- As1 Ga1, Pb-on-Ga substitution (Pb_Ga): HSE06 shortest Pb–As bond length, q = +1 2.63 Å, off-centre displacement of the Pb atom at charge +1 0.08 Å, shortest Pb–As bond length, q = 0 2.69 Å, off-centre displacement of the Pb atom at charge 0 0.05 Å